| compound | system | functional | remark | result |
|---|---|---|---|---|
| OH-terminated α-cristobalite SiO2(101) with 4.9 OH nm⁻² as single silanols | reaction O-Zr(NEtMe)3* + H2 → O-ZrH(NEtMe)2* + HNEtMe (co-reactant's ligand exchange; following O-H* + Zr(NEtMe)4 → O-Zr(NEtMe)3* + HNEtMe; the grafted Zr is bonded to one O and one OH of the surface), calculated in a cell of 1.63 square nanometers | HSE06-D3(BJ)//r²SCAN+rVV10 | not checked against measurements | energy change on reactant adsorption (adsorbed minus separated) -0.11 eV; net energy change from isolated reactants to isolated products 1.19 eV; ΔE from infinitely separated reactants to infinitely separated products for the best of the sites tested 0.82 eV; E(adsorbed products before desorption) − E(separated reactants) 0.23 eV; energy of desorption of the volatile reaction product 0.96 eV |
| Ge(110), with one H on each top Ge atom | etch step (*Ge)(*GeH)2Ge• + CH3F(g) → (*Ge)(*GeH)2GeF + CH3(g) (the dangling bond taking F from CH3F), 1.36 nm² cell | HSE06-D3(BJ)//r²SCAN+rVV10 with a ωB97M-V cluster correction | not checked against measurements | energy change on adsorption of the intact reactant (negative if bound) -0.15 eV; net energy change from isolated reactants to isolated products 0.05 eV; ΔE_rxn from isolated reactants to adsorbed products (before desorption) -0.08 eV; E_des of the gaseous product 0.13 eV |
| H-saturated diamond(111) with every topmost C atom capped by one H | etch step (*C)3CH + HF(g) → (*C)3CF + H2(g) (HF replacing H), computational cell spanning 0.88 nm² in the surface plane | RPBE//r²SCAN+rVV10 | not checked against measurements | energy change on adsorption of the intact reactant (negative if bound) 0.04 eV; net energy change from isolated reactants to isolated products 0.84 eV; ΔE_rxn from isolated reactants to adsorbed products (before desorption) 0.86 eV; E_des of the gaseous product -0.02 eV |
| amorphous Al2O3 with 7.2 OH per nm² | reaction O-H* + Si2Cl6 → O-Si(SiCl3)Cl2* + HCl (first ligand exchange; SiCl3 = trichlorosilyl), 1.11 nm² cell | RPBE//r²SCAN+rVV10 | not checked against measurements; one patch of a glass that a learned potential made; other bonds change too | energy of adsorption before reaction, with negative values for bound states 0.54 eV; E(separated products) − E(separated reactants) 0.04 eV; energy of reaction from isolated reactants to adsorbed products, before any product desorbs 0.03 eV; desorption energy of the volatile product 0.01 eV |
| amorphous Si2N2O with 1.7 × 10¹⁴ NH2/cm², 3.4 × 10¹⁴ OH/cm² and 3.4 × 10¹⁴ NH/cm² | etch step (*O)Si(OH)3 + H2O(g) → *OH + Si(OH)4(g) (H2O breaking the last Si-O back bond; once the site has reacted with 2 H2O), Si center with Si-O distances of 1.62, 1.62, 1.63 and 1.63 Å before reaction, 1.62 Å bond cleaved, 1.18 nm² simulation cell | RPBE//r²SCAN+rVV10 | not checked against measurements; one patch of a glass that a learned potential made; one site of one small amorphous model; the surface is metastable, as it has a lower form | energy change on adsorption of the intact reactant (negative if bound) -0.15 eV |
| LiF(100) slab | ligand transfer F* + AlCl2(CH3) → Cl* + AlFCl(CH3), which hands Cl to a top Li atom (originally bonded to 5 F), simulation cell with a 1.18 nm² cross-section parallel to the surface | RPBE//r²SCAN+rVV10 | not checked against measurements | energy of adsorption before the reaction step (negative if bound) -0.73 eV; energy of reaction between the separated reactants and the separated products 0.22 eV; energy of reaction from the isolated reactants to the adsorbed products, without desorption -0.45 eV; energy to desorb the gaseous product 0.67 eV |
| Si(110), with one H on each top Si atom | etch step (*Si)(*SiH)2Si(OH) + HF(g) → (*SiH)2SiF(OH) + *SiH (HF breaking the Si-Si back bond), 1.25 nm² cell | rev-vdW-DF2//r²SCAN+rVV10 | not checked against measurements | energy change on adsorption of the intact reactant (negative if bound) -0.43 eV; E(product) − E(separated reactants) -0.85 eV |
| H-covered 4H-SiC(11-20) | reaction Al(CH3)3(g) + H* → Al(CH3)2* + CH4(g) (exchange with a surface group; the two bonds swap partners) at a surface Si atom, 1.07 nm² cell | HSE06-D3(BJ)//r²SCAN+rVV10 with a ωB97M-V cluster correction | not checked against measurements | energy change on reactant adsorption (adsorbed minus separated) -0.73 eV; net energy change from isolated reactants to isolated products -0.20 eV; E(adsorbed products before desorption) − E(separated reactants) -0.41 eV; energy of desorption of the volatile reaction product 0.21 eV |
| hydroxylated cubic bixbyite In2O3(111) with 3.4 bridging OH groups per nm² | reaction O-H* + Ti(OiPr)4 → O-Ti(OiPr)3* + iPrOH (first ligand exchange), cell cross-section 1.78 nm² parallel to the surface | HSE06-D3(BJ)//r²SCAN+rVV10 | not checked against measurements; a more strongly bound state lies off this path | energy of adsorption before reaction, with negative values for bound states -2.41 eV |
| bare rutile GeO2(110) | etch step *Ge + *OH + HBr(g) → *Ge-Br + H2O(g) (HBr turning OH into H2O; once the site has reacted with 1 HBr), 1.07 nm² cell | RPBE//r²SCAN+rVV10 | not checked against measurements; sensitive to the slab's thickness | energy change on adsorption of the intact reactant (negative if bound) 0.08 eV; net energy change from isolated reactants to isolated products 1.20 eV; reaction energy E_rxn (separated reactants to separated products, best of the sites sampled) 0.72 eV; ΔE_rxn from isolated reactants to adsorbed products (before desorption) 0.04 eV |
| otherwise clean GaAs(110) | reaction PH3(g) + Cl* → PH2* + HCl(g) (exchange with a surface group; the molecule's H atom bonds to the surface group's Cl atom, and the rest of the molecule stays on the surface) at a surface Ga atom, a neighbouring As bears H, 1.35 nm² cell | ωB97M-V//r²SCAN+rVV10 | not checked against measurements | energy of adsorption before reaction, with negative values for bound states -1.03 eV; E(separated products) − E(separated reactants) 1.09 eV; energy of reaction from isolated reactants to adsorbed products, before any product desorbs 0.78 eV; desorption energy of the volatile product 0.31 eV |
| bare wurtzite ZnO(10-10) | reaction AlCl3 → AlCl2* + Cl* (dissociative adsorption), calculated in a cell of 1.34 square nanometers | RPBE//r²SCAN+rVV10 | not checked against measurements | energy change on reactant adsorption (adsorbed minus separated) -2.14 eV; energy of reaction from isolated reactants to product -2.27 eV; ΔE_rxn relative to the separated reactants, best site found -2.47 eV |
| clean (11-20) surface of AlN | reaction Ga(C2H5)3(g) → Ga(C2H5)2* + C2H5* (dissociative adsorption; Ga(C2H5)2 goes to the N atom and C2H5 to the Al atom) at two bonded surface atoms (bare Al and bare N), calculated in a cell of 1.07 square nanometers | r²SCAN+rVV10 | not checked against measurements | energy change on reactant adsorption (adsorbed minus separated) -2.78 eV; energy of reaction from isolated reactants to product -2.34 eV |
| amorphous Si3N4 with 4.3 F and 4.3 NH per nm² | etch step (*N)2SiF2 + Cl(g) → (*N)SiClF2 + *N• (Cl• breaking the Si-N back bond, from the Si side; once the site has reacted with 1 HF), initial first coordination shell of one Si: F at 1.58, 1.58 Å and N at 1.73, 1.74 Å, in-plane cell area 1.16 nm² | RPBE//r²SCAN+rVV10 | not checked against measurements; one patch of a glass that a learned potential made; one site of one small amorphous model; the surface is metastable, as it has a lower form; without the halogen atom's spin-orbit coupling | energy of adsorption before the reaction step (negative if bound) -0.52 eV; ΔE (separated reactants → product, best site) -0.65 eV |
| (2×1) Si0.5Ge0.5(100) with one hydrogen atom chemisorbed on each atom of the surface dimers | etch step H2O2(g) → H2O (near the surface, with no covalent bond to it) + O (on the site's neighbour Si and a further Ge), with the surface's Si-Ge parted (the first reaction of H2O2 near the Si-Si back bond of (*Ge)(*GeH)(*Si)SiH), near the site: one Si that starts bonded to Si at 2.36, Si at 2.36, Si at 2.39 and Ge at 2.41 Å, 1.22 nm² cell | r²SCAN+rVV10 | not checked against measurements; one random arrangement of the alloy | energy change on adsorption of the intact reactant (negative if bound) -0.31 eV; E(product) − E(separated reactants) -4.24 eV |
| monoclinic HfO2(-111) with hydroxyl coverages of 2.3 OH/nm² (terminal) and 2.3 OH/nm² (bridging) | reaction O-H* + VOCl3 → O-VOCl2* + HCl (first ligand exchange), cell cross-section 1.31 nm² parallel to the surface | HSE06-D3(BJ)//r²SCAN+rVV10 | not checked against measurements | energy of adsorption before reaction, with negative values for bound states -1.86 eV; E(separated products) − E(separated reactants) -1.23 eV; E_rxn at the most stable site found (separated products vs. separated reactants) -2.00 eV |
| hydroxylated (001) surface of anatase TiO2, bearing 4.7 terminal OH groups per square nanometre | reaction O-Ti(C5Me5)(OMe)2* + H2O → O-Ti(C5Me5)(OH)(OMe)* + MeOH (co-reactant's ligand exchange; following O-H* + Ti(C5Me5)(OMe)3 → O-Ti(C5Me5)(OMe)2* + MeOH; the grafted Ti is bonded to one O of the surface), cell cross-section 1.28 nm² parallel to the surface | HSE06-D3(BJ)//r²SCAN+rVV10 | not checked against measurements | energy of adsorption before reaction, with negative values for bound states -0.81 eV; E(separated products) − E(separated reactants) 0.04 eV; energy of reaction from isolated reactants to adsorbed products, before any product desorbs -0.04 eV; desorption energy of the volatile product 0.08 eV |
| hydroxylated hexagonal-phase La2O3 (0001) (OH coverage = 10.0 nm⁻²) | reaction OH* + N2H4 → NHNH2* + H2O (surface group's replacement), cell cross-section 1.20 nm² parallel to the surface | ωB97M-V//r²SCAN+rVV10 | not checked against measurements | energy of adsorption before reaction, with negative values for bound states -0.82 eV; E(separated products) − E(separated reactants) 0.79 eV; E_rxn at the most stable site found (separated products vs. separated reactants) 0.66 eV; energy of reaction from isolated reactants to adsorbed products, before any product desorbs 0.32 eV; desorption energy of the volatile product 0.46 eV |
| (100) ScF3 at the fivefold site | ligand transfer F* + TiCl4 → Cl* + TiFCl3, which hands Cl to a top Sc atom (originally bonded to 5 F; already with 2 Cl in place of as many F), simulation cell with a 1.62 nm² cross-section parallel to the surface | HSE06-D3(BJ)//r²SCAN+rVV10 | not checked against measurements | energy of adsorption before the reaction step (negative if bound) -1.25 eV |
| amorphous Ta2O5 surface with 4.7 OH groups per square nanometer | reaction O-TiCl3* + H2O → O-TiCl2(OH)* + HCl (co-reactant's ligand exchange; following O-H* + TiCl4 → O-TiCl3* + HCl; the grafted Ti is bonded to two O and one OH of the surface), calculated in a cell of 1.27 square nanometers | r²SCAN+rVV10 | not checked against measurements; one patch of a glass that a learned potential made | energy change on reactant adsorption (adsorbed minus separated) -0.95 eV; net energy change from isolated reactants to isolated products 0.23 eV; ΔE from infinitely separated reactants to infinitely separated products for the best of the sites tested 0.00 eV; E(adsorbed products before desorption) − E(separated reactants) -0.25 eV; energy of desorption of the volatile reaction product 0.48 eV |
| hydrogen-covered germanium (001) 2×1 surface | reaction GaCH3(g) + H* → GaH(CH3)* (insertion in a surface bond) at a surface Sn atom next to Ge, cell cross-section 2.56 nm² parallel to the surface | HSE06-D3(BJ)//r²SCAN+rVV10 with a ωB97M-V cluster correction | not checked against measurements | energy of adsorption before reaction, with negative values for bound states -0.38 eV; energy of the product relative to the separated reactants -1.46 eV |
| otherwise clean GaP(001)-2×4 with mixed dimers | reaction PH3(g) + Cl* → PH2* + HCl(g) (exchange with a surface group; the molecule's H atom bonds to the surface group's Cl atom, and the rest of the molecule stays on the surface) at a surface Ga atom, a neighbouring P bears H, 2.36 nm² cell | HSE06-D3(BJ)//r²SCAN+rVV10 | not checked against measurements | energy change on reactant adsorption (adsorbed minus separated) -0.84 eV; net energy change from isolated reactants to isolated products 0.55 eV; E(adsorbed products before desorption) − E(separated reactants) 0.27 eV; energy of desorption of the volatile reaction product 0.28 eV |
| Cu(111) clean surface | reaction Si2H6 → SiH3* + SiH3* (dissociative adsorption), cell cross-section 0.88 nm² parallel to the surface | r²SCAN+rVV10 | not checked against measurements | energy of adsorption before reaction, with negative values for bound states -1.50 eV; energy of the product relative to the separated reactants -1.45 eV; ΔE_rxn from the separated reactants to the product, at the most favourable site found -1.70 eV |
| β-PbF2(111) surface | ligand transfer F* + Si(CH3)4 → CH3* + SiF(CH3)3, which hands CH3 to a top Pb atom (originally bonded to 7 F), simulation cell with a 1.35 nm² cross-section parallel to the surface | r²SCAN+rVV10 | not checked against measurements | energy of adsorption before the reaction step (negative if bound) -0.43 eV; ΔEr between separated reactants and separated products, surface in its lowest-lying structure found 0.60 eV |